formula & symmetry & method & net moment [μB per atom] \\
\hline
CaY₇SbSi₃O₂₀ & P1 & r2SCAN & 0.0 \\
SbO(PO₄) & P4/n & r2SCAN+rVV10 & 0.0 \\
Ba2BeO3 & C2/m & r2SCAN & 0.0 \\
Ag₂Cd₂AlV₃O₁₂ & Cc & PBEsol & 0.0 \\